Compound & Case & Method & Remark & Harmonic frequency [cm⁻¹] \\
\hline
α-cristobalite SiO2(101) with 4.9 single silanols per nm² & loss peak (mostly the C-H stretch of CH bonded to two C and Ru) in the infrared difference spectrum (after less before, reacting groups only, field normal to the surface, 20 cm-1 line width) of the step O-Ru(C5H5)* + HCOOH → O-Ru(O2CH)* + CpH (earlier: RuCp2 binds at O-H and loses Cp as CpH), 1.6 nm² cell & r2SCAN+rVV10 & such values missed their lab check in r2SCAN+rVV10; the product may have lower forms & 3216 \\